Computed values

Within MACE-MPA-0 (machine-learned potential), a freestanding sheet of GaInSSe (+4.8% uniaxial strain in its plane, at right angles to a shortest lattice vector) is found to have an energy relative to the unstrained cell of 11.73 meV/atom and a uniaxial stress, positive in tension of 2.348 N/m.
Hf5Al2C3 (R-3m) (-3.6% uniaxial strain along [11-20], other dimensions held) was studied in PET-OMAD-S (machine-learned potential), where its energy relative to the unstrained cell equals 18.54 meV/atom and its uniaxial stress, positive in tension equals -10.89 GPa.